First-principles data

1. single gas-phase pair of neutral He and Zn atoms, lowest-lying electronic state obtained: scalar-relativistic r2SCAN energy gap between the two lowest electronic configurations found at 0.25 Å 0.45 eV, energy gap between the two lowest electronic configurations found at 0.3 Å 0.39 eV, energy gap between the two lowest electronic configurations found at 0.35 Å 0.35 eV, energy gap between the two lowest electronic configurations found at 0.4 Å 0.31 eV, energy gap between the two lowest electronic configurations found at 0.45 Å 0.24 eV, energy gap between the two lowest electronic configurations found at 0.5 Å 0.13 eV
2. clean a-InGaZnO₄ slab, O atom (bonded to H and C, and to Zn of the surface; donating an H bond to O) of intact adsorbed MeOH, coverage = 0.86/nm2: r2SCAN ΔSCF on r2SCAN+rVV10 geometries (remark: its lab check passed, but had no case like this; one small patch, and a learned potential made the glass) E_B(O 1s) (adsorbate-free surface E_vac = 0, calibrated to one experimental line) 539.08 eV, binding energy offset of the oxygen 1s photoemission peak from the substrate's own peak 3.05 eV, initial-state part of BE(O 1s) − BE(substrate O 1s) 1.56 eV, final-state component of the O 1s CLS (referenced to the substrate line) 1.49 eV
3. clean tungsten (110) surface, reaction Hf(NMe2)4 → Hf(NMe2)3* + NMe2* (Hf(NMe2)4 = tetrakis(dimethylamido)hafnium) at a full inhibitor layer of isopropanol (bound by iPrOH → C3H7O* + ½ H2; 4.0 per nm²), less one molecule per cell,, surface cell area 1.48 nm²: r2SCAN+rVV10 (remark: the inhibitors move aside, over an unknown barrier) Bader charge of the reacting W atom at the transition state 0.43 e, Bader charge of the reacting Hf atom at the transition state 2.44 e, Bader charge of the reacting N atom at the transition state -1.18 e
4. TiN(111), with a full layer of NH in the places of the next N, reaction N-H* + RuO4 → N* and (RuO4·H)*, 0.93 nm² cell: optB88-vdW//r2SCAN+rVV10 (remark: r2SCAN+rVV10 missed its lab check on barriers) saddle-point energy relative to the isolated reactants -1.89 eV
5. H₂O₂ + SiH₂(OH)(SnH₃) → H₂O + SiH₂(OH)(OSnH₃) (in water), 1 M undissociated species in pure water, implicit solvent only: ωB97M-V/C-PCM//B3LYP-D4 (remark: checked against only a few measurements) change in Gibbs energy on reaction at 25 °C -451.0 kJ mol⁻¹
6. gaseous HfCl4(PH3), name: tetrachloro(phosphine)hafnium: binary-encounter-Bethe (BEB) theory on Hartree-Fock orbitals with an ωB97M-V threshold (remark: not checked against measurements; Hartree-Fock's electronic state may differ from DFT's) maximum total EI cross section 19.8 Å², peak position of the electron-impact ionization cross section 70 eV
7. Ba-doped SrTiO₃ perovskite (1 Ba replacing Sr per 4 f.u.), (110) film clamped to the lattice of SrRuO3, space group Pm, pseudocubic axes a ≤ b: PBEsol on r2SCAN+rVV10 geometries (remark: not checked against measurements; functionals give different space groups; for one orientation of the dopants) avg. Ba Born effective charge (BEC, aa component) 2.76 e, avg. Ba Born effective charge (BEC, bb component) 2.76 e, average c-axis Born charge of barium 2.73 e, avg. Sr Born effective charge (BEC, aa component) 2.57 e, avg. Sr Born effective charge (BEC, bb component) 2.57 e, average c-axis Born charge of strontium 2.56 e
8. aqueous [SnF(OH)₄(H₂O)]⁻/[SnF(OH)₂]⁻ redox couple (reduction consumes 2 H⁺ and 2 e⁻ and releases 3 H₂O): r2SCAN-D4/SMD//B3LYP-D4 with no outer waters (remark: the same calculation in ωB97M-V/SMD missed its lab check; the method's mean absolute error on like measurements is 0.26 V) E⁰ vs. standard hydrogen electrode 0.17 V
9. single Nb atom on suspended graphene with a one-ring pore (six C atoms removed) and N substituted at its 6 rim sites: rev-vdW-DF2 on r2SCAN+rVV10 geometries (remark: the same calculation in r2SCAN+rVV10 missed its lab check) E_ads at the most favorable site, referenced to the isolated atom, positive for binding 7.09 eV, energy relative to an adatom on the pristine sheet at its deepest site -5.62 eV
10. a-InGaZnO (In:Ga:Zn = 2:1:2), O atom (bonded to 3 In; 3.09 Å from the defect) at an O vacancy holding two H (charge +2; as one H on metal and a hydroxyl; the missing O was bonded to 2 In and 2 Zn; nearest metals In at 2.2 Å, In at 2.6 Å, Zn at 2.7 Å, Zn at 3.0 Å and In at 3.8 Å): LAK on r2SCAN geometries (remark: such values missed their lab check; a learned potential made the glass; the structure isn't a minimum in HSE06; the sign means little, as η is near 1) C_Q (e²qQ/h) of ¹⁷O -3.71 MHz
11. one C-for-Si substitution 6.1 Å deep in CoSi₂(111) with Si termination: RPBE on rescaled rev-vdW-DF2 geometries (remark: the same calculation in rev-vdW-DF2 missed its lab check on pure metals; the thin clean slab is slightly more stable with its upper planes slid; a whole plane shifted sideways, so it may depend on the slab's size) substitutional defect formation energy (μ_C from gaseous CH₄ minus 2 H₂, μ_Si from bulk solid Si) 4.44 eV
12. amorphous Si₃N₄ with 4.3 NH₂ and 4.3 NH per 100 Å² of surface, HfCl4 adsorbed on a full inhibitor layer of butylamine (bound by BuNH2 → C4H11N*; 1.7 per nm²), at a gas pressure of 10 Pa, in a 1.16 nm² simulation cell: transition-state theory on rev-vdW-DF2//r2SCAN+rVV10 (remark: not checked against measurements; one patch of a glass that a learned potential made; the slab has a lower form; with estimated vibrations) log10(equilibrium coverage) of the molecularly adsorbed species at 250 °C, as a fraction of sites and with reactions neglected 0.0
13. dissociative electron ionisation of an isolated CrOF₃ molecule giving neutral CrOF₂, F⁺ and 2 outgoing electrons: CCSD(T)//ωB97X-D3(BJ) (remark: not checked against measurements; some of this molecule's thresholds have a large triples correction) thermochemical threshold E_th(0 K) 20.98 eV
14. diamond cubic Si (Fd3̄m, no. 227), defect pair of interstitial hydrogen and a carbon substitutional, charge-state-specific ground-state geometry: HSE06 ε(0/-1) − E_VBM at ΔV/V = -1.5% (hydrostatic) 1.072 eV, ε(0/-1) − E_VBM at ΔV/V = +1.5% (hydrostatic) 1.107 eV, defect level E(0/-1) − E_v in the most stable orientation, uniaxially stressed along [110] to -1% strain 0.992 eV, defect level E(0/-1) − E_v in the most stable orientation, uniaxially stressed along [110] to +1% strain 1.038 eV
15. diamond-cubic Ge (Fd-3m), interstitial Zn, in its lowest form at each charge: HSE06 relaxation volume (charge state +1, electron reservoir at the VBM) 17.7 Å³, V_rel (q = +1, E_F = CBM) 25.8 Å³, slope of defect formation energy vs. (001) biaxial tensile strain, charge state +1, Fermi level at VBM -104 meV/%, ∂E_form/∂ε for [110] uniaxial loading with free lateral relaxation, tensile strain positive, charge +1, Fermi energy at the VBM -51 meV/%
16. complex of TaHF₄ with AlH₂F formed when TaF₅ and AlH₃ exchange ligands in the gas phase, singlet state: ωB97X-D3(BJ) entropy difference ΔS vs. free reactants (298 K, 1 bar) -145.0 J/(mol K), F–Al bond length (additional bond between the reactants) 1.83 Å, Mayer bond order of the additional F–Al bond between the two reactants 0.56, overall charge on the first reactant's atoms by Hirshfeld (stockholder) partitioning -0.06 e